Computed values

| formula | case | functional | mean atomic charge of Ga from Bader analysis [e] | mean atomic charge of N from Bader analysis [e] | mean atomic charge of As from Bader analysis [e] |
|---|---|---|---|---|---|
| cubic zinc blende GaN with As replacing 4.17% of the anions | stress-free, Ga48N46As2 cell | r2SCAN+rVV10 | 1.62 | -1.64 | -0.98 |